Calculated properties

Within rev-vdW-DF2, C2H4(ads) → 2 CH2(ads) on Ni(111) (remark: this method missed its lab check) is found to have a barrier height from the adsorbed reactant to the transition state of 0.94 eV and an apparent activation energy relative to the gas-phase reactant of -0.16 eV.
the complex of Ti(CH3)Cl3 with Al(CH3)2Cl formed when TiCl4 and Al(CH3)3 exchange ligands in the gas phase (multiplicity = 1) was studied in PW6B95-D3(BJ)//ωB97X-D3(BJ) (remark: not checked against measurements), where its H(298 K) − ΣH(free reactants, 298 K) equals -84.3 kJ/mol.
A B atom (in B2H5; bonded to 3 H and B, and to 3 Ru of the surface) of reacted B2H6 (split into B2H5 (on Ru) and H (on Ru)) on clean Ru(0001) surface (surface coverage 0.99 nm⁻²) was studied in r2SCAN ΔSCF on r2SCAN+rVV10 geometries (remark: its lab check passed, but had no case like this; other products may be lower), where its B 1s BE (vs. EF, one-point calibration to experiment) equals 189.11 eV.
Pt_5 cluster on the clean W-terminated WC(0001) surface (lowest-energy flat-lying configuration) was studied in r2SCAN+rVV10, where its minimum intra-cluster Pt-Pt bond length equals 2.82 angstrom, its shortest adsorbate–W(surface) distance equals 2.52 angstrom, its cluster net charge from Bader analysis equals -3.60 e, its μ_spin(cluster), Hirshfeld equals 0.0 Bohr magnetons and its cluster–substrate binding energy excluding the relaxation of the detached cluster (positive = bound) equals 26.37 eV.
Within r2SCAN-D4//ωB97X-D3(BJ), the gas-phase dissociation ZnCl(NEtMe) → ZnCl + NEtMe (remark: not checked against measurements) is found to have a bond dissociation energy D_0 of 2.69 eV.
Within B3LYP-D4/C-PCM with no outer waters, aqueous [Cu(C2H4NO2)(H2O)4]⁺ (octahedral, doublet, ligand bound by 1 amine N and 1 carboxyl O; ligand, in any protonation state: glycinate) is found to have a Cu–O coordination distance for the bound carboxyl group of 1.968 angstrom, a bond length d(Cu–N) to the amine donor of 2.008 angstrom, a distance from Cu to the nearest coordinated water oxygen of 2.043 angstrom and a maximum Cu–O(water) bond length of 2.416 angstrom.
gaseous Mg(thd)2 (name: bis(2,2,6,6-tetramethyl-3,5-heptanedionato)magnesium) was studied in ωB97M-V//ωB97X-D3(BJ), where its C(2p) character of the attached electron's orbital at the anion's equilibrium geometry equals 70 %, its O(2p) character of the attached electron's orbital at the anion's equilibrium geometry equals 23 %, its proportion of the added electron's orbital lying outside the occupied shells of the free atoms at the optimized anion geometry equals 4 % and its excess-electron orbital RMS radius (optimised anion) equals 2.1 angstrom.
Within ωB97M-V//r2SCAN+rVV10, the reaction O-H* + O-Hf(NMe2)3* → (O)2Hf(NMe2)2* + HNMe2 (later ligand exchange; following O-H* + Hf(NMe2)4 → O-Hf(NMe2)3* + HNMe2; the grafted Hf is bonded to two O of the surface) on m-ZrO2(-111) surface hydroxylated with 4.5 bridge-bonded OH per nm² (in-plane supercell area 1.33 nm²) (remark: not checked against measurements) is found to have an energy change of reaction to the separated products at the most favorable site identified of 1.05 eV.